Na3LiBe4Sb4 (P-3m1), interstitial H
functional: r²SCAN, against HSE06's band edges
remark: relaxed again to a c axis 10% longer than its try's
defect's donor level, below the conduction-band bottom: 1.04 eV
defect's acceptor level, above the valence-band top: 0.39 eV
defect's deepest level, from the nearer band edge: 0.39 eV
formation energy of interstitial H⁺ at the valence-band top: 0.84 eV